Calculated properties

When orthorhombic CO (Pnma) (at 0.5 GPa) is calculated with evGW0@PBEsol (remark: doubtful: the result may owe much to the strain of another method's geometry), the median energy of optical excitations is 17.12 eV.
When rhombohedral TiSnO3 (R-3c) is calculated with DFT-PBEsol, the median energy of optical excitations is 4.407 eV and the harmonic mean of the directional hole effective masses is 0.409 m₀.
We ran r2SCAN+D3(BJ) on monoclinic Bi4CaSrO8 (Cm) and found that its median energy of optical excitations is 6.613 eV.
We ran DFT-r2SCAN on Tl2SnH5F (I4mm) and found that its median energy of optical excitations is 5.746 eV.
We ran SCAN on chalcopyrite MgSiAs2 (ε_biax = -4.5% in the (100) plane) and found that its median energy of optical excitations is 4.623 eV, its strain energy is 32.22 meV/atom and its mean in-plane stress σ∥ (positive = tensile) is -5.130 GPa.
We ran DFT-PBEsol on tetragonal TiHfSr2O6 (P4/mmm) (at 5 GPa) and found that its median energy of optical excitations is 7.265 eV.
We ran r2SCAN+rVV10 on monoclinic SnGeSe4 (C2/m) and found that its median energy of optical excitations is 4.371 eV.
We ran HSE06+BSE on orthorhombic BS (Fmm2) and found that its median energy of optical excitations is 6.889 eV.
When orthorhombic GaCsSe2 (Immm) (at 8 GPa) is calculated with rMS-RPBEl, the median energy of optical excitations is 6.166 eV.
We ran DFT-PBEsol on orthorhombic Al4CO4 (Cmc21) (+6.75% shear deformation between [010] and [100]) and found that its median energy of optical excitations is 8.752 eV, its strain energy is 10.73 meV/atom and its tangential stress is 4.091 GPa.
We ran rev-vdW-DF2 on Sb2S3 (P21/m) and found that its median energy of optical excitations is 2.705 eV.
When rhombohedral CO14 (R-3m) is calculated with r2SCAN+D3(BJ), the median energy of optical excitations is 9.509 eV.
When monoclinic Si3GeC6 (Cm) is calculated with DFT-PBEsol, the median energy of optical excitations is 6.731 eV.
We ran DFT-HSE06 on Na2TaVS4 (P-6m2) (remark: doubtful: two programs disagree under PBEsol) and found that its median energy of optical excitations is 4.093 eV.
When orthorhombic SnZnCu2S4 (Pmn21) (at 8 GPa) is calculated with DFT-PBEsol, the median energy of optical excitations is 4.420 eV.
When cubic GaPtZrLi (F-43m) is calculated with HSE06+BSE, the median energy of optical excitations is 3.345 eV.
When PbCO3 (Pmmn) is calculated with rev-vdW-DF2, the median energy of optical excitations is 6.765 eV.
We ran DFT-r2SCAN on B8 BaO (ε_biax = -0.8% in the (11-20) plane) and found that its median energy of optical excitations is 8.091 eV, its strain energy is 1.280 meV/atom and its mean in-plane stress σ∥ (positive = tensile) is -1.069 GPa.
We ran TASK on Rb2Ga2As2O (C2/m) and found that its median energy of optical excitations is 5.968 eV.
We ran HSE06+BSE on AlSCl (R3m) (+1.6% uniaxial strain along [11-20], other dimensions held) and found that its median energy of optical excitations is 7.688 eV.
We ran DFT-PBEsol on monoclinic ZrNaPO5 (C2/c) (ε_biax = +3.6% in the (001) plane) and found that its median energy of optical excitations is 9.121 eV, its strain energy is 14.88 meV/atom and its mean in-plane stress σ∥ (positive = tensile) is 5.251 GPa.
When Fr2NiF6 (Fm-3m) is calculated with DFT-PBEsol, the median energy of optical excitations is 9.639 eV.
We ran TASK on orthorhombic In2CuNaSe4 (Fmm2) and found that its median energy of optical excitations is 5.319 eV.
When BaSrSb2O6 (Cm) is calculated with MS1, the median energy of optical excitations is 5.039 eV.